Within HSE06 on r²SCAN geometries, an O atom (bonded to 1 In, 1 Ga and 2 Zn; 3.39 Å from the defect) at an O vacancy holding two H (charge +2; as one H on metal and a hydroxyl; the missing O was bonded to 1 In and 2 Ga; nearest metals Ga at 1.9 Å, Ga at 2.1 Å, In at 2.3 Å, Zn at 2.9 Å and Zn at 3.1 Å) in amorphous InGaZnO<sub>4</sub> (remark: such values missed their lab check; a learned potential made the glass; includes a lasting rearrangement of the glass) is found to have a nuclear quadrupole coupling constant C_Q of ¹⁷O of -2.01 MHz.